First-principles data

* Nb2NiSe4S2 [C2/m]: r2SCAN+rVV10 cell volume per atom 21 Å3/atom
* Ni2ZnGa2 [P-3m1]: r2SCAN Ga 4p PDOS per atom integrated over occupied states 2.5, normalized first moment of the occupied Ga 4p projected density of states about EF -3.73 eV